Computed values

A sheet of Sn2Te2Se (R-3m) (1 layer) was studied in rVV10, where its formation energy equals -0.2 eV/atom.